Computed values

Crystal  Case  Theory  Remark  Result
polar o-phase (Pca21) HfO2 (011) film with 8 layers of metal ions and vacuum on both sides  4 adsorbed H2O per face in a 37 Å² cell, negative face given 1 H⁺ taken from the positive face, polar direction c  PBEsol on r2SCAN+rVV10 geometries  not checked against measurements; rough, as the bare film leaves this phase  total adsorption energy E_ads of H2O per cell, referenced to the clean film (negative = exothermic) -8.893 eV
polar o-phase (Pca21) ZrO2 (001) film with 2 layers of metal ions and vacuum on both sides  polarization along c, 1 OH⁻ adsorbed on the positive surface and 1 H⁺ on the negative surface per 27 Å² cell  HSE06 on r2SCAN+rVV10 geometries  not checked against measurements; it may have no barrier to the lower form; rough, as the bare film leaves this phase; only metastable  H2O adsorption energy per pair of charges placed on the faces, relative to the clean slab (negative if exothermic) -0.402 eV
slab model of the tetragonal Hf0.5Zr0.5O2 (112) surface (P42/nmc, free-standing, 8 cation layers)  hkl relative to a 3.6 Å × 3.6 Å × 5.2 Å cell, alternating Hf and Zr cation planes, each surface covered with 3 HF per 37 Å² cell  LDA on r2SCAN+rVV10 geometries  not checked against measurements; it may have no barrier to the lower form; rough, as the bare film leaves this phase; only metastable  reaction energy per HF taken up by the bare film (negative if exothermic) -2.089 eV